{"formula": "YSc2InN4", "sg": "I4/mmm, #139", "xc": "SevenNet-l3i5 (machine-learned potential)", "arithmetic mean of the Voigt and Reuss shear moduli [GPa]": 99.07, "VRH Young's modulus [GPa]": 250.2, "elastic constant C11 [GPa]": 292.4, "elastic constant C12 [GPa]": 99.74, "elastic constant C13 [GPa]": 122.3, "elastic constant C33 [GPa]": 310.5}
{"formula": "cubic rubidium lead triiodide", "xc": "PET-MAD-S 1.6 (machine-learned potential)", "lowest optical-branch frequency at the BZ center (negative for an imaginary mode) [cm-1]": -33.10}
{"formula": "BiMn2ScO6", "sg": "R3, #146", "xc": "CHGNet 0.3.0 (machine-learned potential)", "average volume per atom [Å3/atom]": 12.3}
{"formula": "scandium niobate", "sg": "I-4m2, #119", "xc": "revTPSS", "reciprocal of the direction-averaged inverse hole effective mass [m_0]": 2.386}
{"formula": "In7NP3As3", "sg": "Imm2, #44", "case": "ε_biax = -0.75% in the (001) plane", "xc": "DFT (PBEsol)", "lattice constant a [Å]": 4.113, "b [Å]": 4.116, "unit-cell parameter c [Å]": 40.81, "calculated density [g/cm³]": 5.459, "mean nearest-neighbour (NN) spacing [Å]": 2.499, "smallest first-neighbour distance of arsenic [Å]": 2.592}
{"formula": "GdLuO3", "sg": "P3m1, #156", "xc": "DFT (PBEsol)", "magnetic moment per atom [μ_B/atom]": 1.40}
{"formula": "Na2NI", "sg": "P-6m2", "xc": "DFT (r2SCAN)", "average DOS within approximately ±0.2 eV of the Fermi level [states/eV per atom]": 0.329}
{"formula": "FeCo", "sg": "Imma, #74", "xc": "DFT (PBE)", "calculated density [g/cm³]": 8.342, "mean nearest-neighbour (NN) spacing [Å]": 2.448, "lattice constant a [Å]": 2.831, "b [Å]": 4.007, "unit-cell parameter c [Å]": 8.054, "⟨d⟩ from the Fe site to its 12 NNs [Å]": 2.581, "expt.": "FeCo (wairauite, Pm-3m): density 8.23 g/cm³ (calculated from X-ray cell)"}